r2SCAN+rVV10 gives the (012) surface of Ba3In4Bi4 (Immm) a surface formation energy of 0.54 J/m².